1. Mg-doped wurtzite BeO with Mg on 41.7% of cation sites, fully relaxed, single Be₂₈Mg₂₀O₄₈ SQS, single domain: HSE06 (remark: not checked against measurements) piezoelectric stress coefficient e33 2.04 C/m2, piezoelectric stress coefficient e31 -0.42 C/m2, piezoelectric stress coefficient e15 -0.10 C/m2, effective piezoelectric stress coefficient e31,f of a clamped film -1.47 C/m2
2. Mg-Ti co-doped wurtzite Al₀.₆₇Sc₀.₃₃N with 4.17% Mg and 4.17% Ti on the cation sites, fully relaxed, single Al₂₈Sc₁₆Ti₂Mg₂N₄₈ SQS, single domain: HSE06 (remark: not checked against measurements) piezoelectric stress coefficient e33 2.70 C/m2, piezoelectric stress coefficient e31 -0.69 C/m2, piezoelectric stress coefficient e15 -0.21 C/m2, effective piezoelectric stress coefficient e31,f of a clamped film -2.61 C/m2
3. Mg-doped wurtzite ZnO with Mg on 25% of cation sites, confined to alternate (0001) planes, Zn₃₆Mg₁₂O₄₈ supercell, zero stress, monodomain: HSE06 (remark: not checked against measurements) piezoelectric stress coefficient e33 1.27 C/m2, piezoelectric stress coefficient e31 -0.57 C/m2, piezoelectric stress coefficient e15 -0.43 C/m2, effective piezoelectric stress coefficient e31,f of a clamped film -1.20 C/m2
4. polar orthorhombic (Pca21) Hf0.5Zr0.5O2 with Nb on 6.25% of the cation sites and N on 3.12% of the anion sites, stress-free, one quasi-random Hf15Zr15Nb2O62N2 cell, single domain, axis 1 the long one and 3 along the polarization as counted from fluorite: r2SCAN (remark: not checked against measurements) piezoelectric stress coefficient e33 -1.42 C/m2, piezoelectric stress coefficient e31 -2.35 C/m2, piezoelectric stress coefficient e32 -1.92 C/m2, piezoelectric stress coefficient e15 -0.41 C/m2, piezoelectric stress coefficient e24 0.78 C/m2
5. wurtzite GaN with Sc on 50% of the cation sites, with the dopants filling whole columns along c, stress-free, Ga24Sc24N48 cell, single domain: LDA (remark: not checked against measurements) piezoelectric stress coefficient e33 2.54 C/m2, piezoelectric stress coefficient e31 -0.64 C/m2, piezoelectric stress coefficient e15 -0.23 C/m2, effective piezoelectric stress coefficient e31,f of a clamped film -2.68 C/m2
6. silicon-doped ZrO₂ in the polar Pca2_1 phase, Si on 6.25% of cation sites, (001) layer strained biaxially by -1%, random alloy modelled by a single Zr₃₀Si₂O₆₄ SQS, no domain walls, long axis as 1 and polarization direction as 3, fluorite taken as the nonpolar reference: LDA (remark: not checked against measurements) piezoelectric stress coefficient e33 -1.41 C/m2, piezoelectric stress coefficient e31 -0.80 C/m2, piezoelectric stress coefficient e32 -1.69 C/m2, piezoelectric stress coefficient e15 -0.07 C/m2, piezoelectric stress coefficient e24 1.12 C/m2
7. polar orthorhombic (Pca21) Hf0.5Zr0.5O2 with Gd on 6.25% of the cation sites and compensating vacancies on 1.56% of the O sites, (001) film at -1% biaxial strain, one quasi-random Hf15Zr15Gd2O63 cell, single domain, axis 1 the long one and 3 along the polarization as counted from fluorite: LDA (remark: not checked against measurements) piezoelectric stress coefficient e33 -1.39 C/m2, piezoelectric stress coefficient e31 -0.64 C/m2, piezoelectric stress coefficient e32 -1.56 C/m2, piezoelectric stress coefficient e15 -0.01 C/m2, piezoelectric stress coefficient e24 0.80 C/m2
8. ZrO₂:Sr (Pca2₁, 3.12% cation-site substitution, 1.56% of O sites vacant for charge balance), (001) layer strained biaxially by -1%, random alloy modelled by a single Zr₃₁SrO₆₃ SQS, no domain walls, long axis as 1 and polarization direction as 3, fluorite taken as the nonpolar reference: r2SCAN (remark: not checked against measurements) piezoelectric stress coefficient e33 -1.09 C/m2, piezoelectric stress coefficient e31 -1.23 C/m2, piezoelectric stress coefficient e32 -1.92 C/m2, piezoelectric stress coefficient e15 -0.18 C/m2, piezoelectric stress coefficient e24 0.71 C/m2
9. wurtzite GaN with Sc on 41.7% of the cation sites, (0001) film at +3% biaxial strain, one quasi-random Ga28Sc20N48 cell, single domain: r2SCAN+rVV10 (remark: not checked against measurements) piezoelectric stress coefficient e33 3.36 C/m2, piezoelectric stress coefficient e31 -0.50 C/m2, piezoelectric stress coefficient e15 -0.09 C/m2, effective piezoelectric stress coefficient e31,f of a clamped film -3.39 C/m2
10. In-doped wurtzite AlN with In on 16.7% of cation sites, (0001) monodomain film, in-plane biaxial strain +3%, a single quasi-random Al₄₀In₈N₄₈ configuration: r2SCAN (remark: not checked against measurements) piezoelectric stress coefficient e33 1.89 C/m2, piezoelectric stress coefficient e31 -0.40 C/m2, piezoelectric stress coefficient e15 -0.15 C/m2, effective piezoelectric stress coefficient e31,f of a clamped film -1.06 C/m2
11. Li-In co-doped wurtzite ZnO with 4.17% Li and 4.17% In on the cation sites, fully relaxed, single Zn₄₄Li₂In₂O₄₈ SQS, single domain: r2SCAN+rVV10 (remark: not checked against measurements) piezoelectric stress coefficient e33 1.41 C/m2, piezoelectric stress coefficient e31 -0.69 C/m2, piezoelectric stress coefficient e15 -0.54 C/m2, effective piezoelectric stress coefficient e31,f of a clamped film -1.46 C/m2
12. Mg-Ta co-doped wurtzite GaN with 16.7% Mg and 8.33% Ta on the cation sites, fully relaxed, single Ga₃₆Mg₈Ta₄N₄₈ SQS, single domain: r2SCAN+rVV10 (remark: not checked against measurements) piezoelectric stress coefficient e33 1.06 C/m2, piezoelectric stress coefficient e31 -0.41 C/m2, piezoelectric stress coefficient e15 -0.27 C/m2, effective piezoelectric stress coefficient e31,f of a clamped film -0.76 C/m2
13. o-Hf₀.₂₅Zr₀.₇₅O₂ (Pca2₁, polar) with 4.69% of O sites vacant and uncompensated, no applied stress, random alloy modelled by one Zr₂₄Hf₈O₆₁ SQS, single-domain, axis convention: 1 the longest axis, 3 parallel to P on the fluorite-referenced branch: LDA (remark: not checked against measurements) piezoelectric stress coefficient e33 -2.29 C/m2, piezoelectric stress coefficient e31 -1.07 C/m2, piezoelectric stress coefficient e32 -1.56 C/m2, piezoelectric stress coefficient e15 -0.16 C/m2, piezoelectric stress coefficient e24 0.73 C/m2
14. In-doped wurtzite GaN with In on 33.3% of cation sites, (0001) monodomain film, in-plane biaxial strain -2%, a single quasi-random Ga₃₂In₁₆N₄₈ configuration: r2SCAN (remark: not checked against measurements) piezoelectric stress coefficient e33 0.66 C/m2, piezoelectric stress coefficient e31 -0.67 C/m2, piezoelectric stress coefficient e15 -0.45 C/m2, effective piezoelectric stress coefficient e31,f of a clamped film -0.86 C/m2
15. Mg-doped wurtzite ZnO with Mg on 66.7% of cation sites, (0001) monodomain film, in-plane biaxial strain -3%, a single quasi-random Mg₃₂Zn₁₆O₄₈ configuration: PBEsol (remark: not checked against measurements) piezoelectric stress coefficient e33 1.11 C/m2, piezoelectric stress coefficient e31 -0.73 C/m2, piezoelectric stress coefficient e15 -0.59 C/m2, effective piezoelectric stress coefficient e31,f of a clamped film -1.23 C/m2
16. polar orthorhombic (Pca21) Hf0.5Zr0.5O2 with Al on 6.25% of the cation sites and compensating vacancies on 1.56% of the O sites, (001) film at -1% biaxial strain, one quasi-random Hf15Zr15Al2O63 cell, single domain, axis 1 the long one and 3 along the polarization as counted from fluorite: r2SCAN+rVV10 (remark: not checked against measurements) piezoelectric stress coefficient e33 -1.15 C/m2, piezoelectric stress coefficient e31 -1.43 C/m2, piezoelectric stress coefficient e32 -1.60 C/m2, piezoelectric stress coefficient e15 -0.25 C/m2, piezoelectric stress coefficient e24 0.92 C/m2
17. polar o-ZrO₂ co-doped on the cation sublattice with La (6.25%) and Ta (6.25%), (001) layer strained biaxially by +2%, random alloy modelled by a single Zr₂₈La₂Ta₂O₆₄ SQS, no domain walls, long axis as 1 and polarization direction as 3, fluorite taken as the nonpolar reference: LDA (remark: not checked against measurements) piezoelectric stress coefficient e33 -2.50 C/m2, piezoelectric stress coefficient e31 -2.55 C/m2, piezoelectric stress coefficient e32 -1.99 C/m2, piezoelectric stress coefficient e15 -0.46 C/m2, piezoelectric stress coefficient e24 0.64 C/m2
18. cerium-doped ZrO₂ in the polar Pca2_1 phase, Ce on 12.5% of cation sites, (001) layer strained biaxially by -2%, random alloy modelled by a single Zr₂₈Ce₄O₆₄ SQS, no domain walls, long axis as 1 and polarization direction as 3, fluorite taken as the nonpolar reference: r2SCAN+rVV10 (remark: not checked against measurements) piezoelectric stress coefficient e33 -1.08 C/m2, piezoelectric stress coefficient e31 -0.57 C/m2, piezoelectric stress coefficient e32 -1.87 C/m2, piezoelectric stress coefficient e15 0.04 C/m2, piezoelectric stress coefficient e24 0.85 C/m2
19. B-doped wurtzite Al₀.₆₇Sc₀.₃₃N with B on 4.17% of cation sites, fully relaxed, single Al₃₀Sc₁₆B₂N₄₈ SQS, single domain: HSE06 (remark: not checked against measurements) piezoelectric stress coefficient e33 2.84 C/m2, piezoelectric stress coefficient e31 -0.77 C/m2, piezoelectric stress coefficient e15 -0.22 C/m2, effective piezoelectric stress coefficient e31,f of a clamped film -2.61 C/m2
20. polar orthorhombic (Pca21) Hf0.5Zr0.5O2 with Ge on 3.12% of the cation sites and Ti on 3.12% of the cation sites, stress-free, one quasi-random Hf15Zr15GeTiO64 cell, single domain, axis 1 the long one and 3 along the polarization as counted from fluorite: HSE06 (remark: not checked against measurements) piezoelectric stress coefficient e33 -1.71 C/m2, piezoelectric stress coefficient e31 -2.98 C/m2, piezoelectric stress coefficient e32 -1.90 C/m2, piezoelectric stress coefficient e15 -0.58 C/m2, piezoelectric stress coefficient e24 0.72 C/m2
21. polar orthorhombic (Pca21) Hf0.5Zr0.5O2 with Y on 6.25% of the cation sites and Ta on 6.25% of the cation sites, (001) film at +2% biaxial strain, one quasi-random Hf14Zr14Y2Ta2O64 cell, single domain, axis 1 the long one and 3 along the polarization as counted from fluorite: PBEsol (remark: not checked against measurements) piezoelectric stress coefficient e33 -2.15 C/m2, piezoelectric stress coefficient e31 -3.11 C/m2, piezoelectric stress coefficient e32 -1.99 C/m2, piezoelectric stress coefficient e15 -0.60 C/m2, piezoelectric stress coefficient e24 0.52 C/m2
22. Y-doped wurtzite Al₀.₇₅Sc₀.₂₅N with Y on 16.7% of cation sites, (0001) monodomain film, in-plane biaxial strain -1%, a single quasi-random Al₂₈Sc₁₂Y₈N₄₈ configuration: LDA (remark: not checked against measurements) piezoelectric stress coefficient e33 2.56 C/m2, piezoelectric stress coefficient e31 -0.83 C/m2, piezoelectric stress coefficient e15 -0.40 C/m2, effective piezoelectric stress coefficient e31,f of a clamped film -2.63 C/m2
23. polar orthorhombic (Pca21) Hf0.5Zr0.5O2 with Sn on 6.25% of the cation sites and uncompensated vacancies on 3.12% of the O sites, stress-free, one quasi-random Hf15Zr15Sn2O62 cell, single domain, axis 1 the long one and 3 along the polarization as counted from fluorite: r2SCAN+rVV10 (remark: not checked against measurements) piezoelectric stress coefficient e33 -1.32 C/m2, piezoelectric stress coefficient e31 -1.76 C/m2, piezoelectric stress coefficient e32 -1.81 C/m2, piezoelectric stress coefficient e15 -0.32 C/m2, piezoelectric stress coefficient e24 0.61 C/m2
24. wurtzite Al0.67Sc0.33N with Ca on 4.17% of the cation sites and Si on 4.17% of the cation sites, stress-free, one quasi-random Al28Sc16Si2Ca2N48 cell, single domain: HSE06 (remark: not checked against measurements) piezoelectric stress coefficient e33 2.36 C/m2, piezoelectric stress coefficient e31 -0.65 C/m2, piezoelectric stress coefficient e15 -0.28 C/m2, effective piezoelectric stress coefficient e31,f of a clamped film -2.14 C/m2